| crystal | symmetry | system | method | result | measured |
|---|---|---|---|---|---|
| Sc4SbTe2Se | I4/mmm, #139 | - | vdW-DF | electronic DOS in a window of about ±0.2 eV centered on the Fermi energy 0.675 states/eV per atom | - |
| TaHf2S5Te | P3m1, #156 | - | vdW-DF3-opt1 | electronic DOS in a window of about ±0.2 eV centered on the Fermi energy 0.367 states/eV per atom | - |
| CoFe | R-3m, #166 | - | PBEsol+SOC | electronic DOS in a window of about ±0.2 eV centered on the Fermi energy 1.382 states/eV per atom; highest spin magnetic moment among all atomic sites 2.251 μB; magnitude of the largest atomic orbital magnetic moment 0.071 μB | CoFe (Pm-3m): ordered moment 2.9 μB (for Fe, ordered alloy, neutron diffraction and magnetometer) |
| Cu4NiSr | P-6m2, #187 | with the lattice vectors of SrPdCu4 | DFT-r2SCAN | electronic DOS in a window of about ±0.2 eV centered on the Fermi energy 0.336 states/eV per atom | - |
| BaMgIn3 | I-4m2 | -0.75% uniaxial strain along [100] | BEEF-vdW | electronic DOS in a window of about ±0.2 eV centered on the Fermi energy 0.334 states/eV per atom; energy relative to the unstrained structure 0.287 meV atom⁻¹; axial stress under uniaxial loading (tensile positive) -0.356 GPa | - |
| Mo5Ti3 | Im-3m, #229 | - | DFT-PBEsol | electronic DOS in a window of about ±0.2 eV centered on the Fermi energy 1.266 states/eV per atom; GH 28.48 GPa; E_VRH 81.75 GPa; elastic stiffness constant C11 293.3 GPa; elastic stiffness constant C12 167.5 GPa; elastic stiffness constant C44 15.67 GPa | - |
| B1 CdO | - | +2% (001) biaxial strain | DFT-PBEsol | electronic DOS in a window of about ±0.2 eV centered on the Fermi energy 0.172 states/eV per atom; avg. Fermi velocity vF 2.388 10⁵ m/s; energy relative to the unstrained structure 5.916 meV atom⁻¹; average in-plane stress (tensile positive) 3.594 GPa | - |
| GaZr5HfSb2 | Amm2, #38 | -1% (001) biaxial strain | HISS+SOC | electronic DOS in a window of about ±0.2 eV centered on the Fermi energy 0.267 states/eV per atom | - |
| Ta6W | I4/mmm, #139 | - | TM | electronic DOS in a window of about ±0.2 eV centered on the Fermi energy 1.177 states/eV per atom | - |
| Cu2NiIr3 | P4mm, #99 | with the lattice vectors of Co3NiCu2 | DFT (LDA) | electronic DOS in a window of about ±0.2 eV centered on the Fermi energy 0.760 states/eV per atom | - |
| Sn2Ta | P6422, #181 | - | DFT-PBEsol | electronic DOS in a window of about ±0.2 eV centered on the Fermi energy 0.504 states/eV per atom; GH 75.25 GPa; E_VRH 189.0 GPa; E − E(Fddd) 100.6 meV atom⁻¹; VRH Poisson's ratio 0.256; longitudinal sound velocity vl (polycrystalline) 4.473 km s⁻¹ | - |
| TiTa4C5 | R-3m, #166 | - | DFT-r2SCAN | electronic DOS in a window of about ±0.2 eV centered on the Fermi energy 0.276 states/eV per atom | - |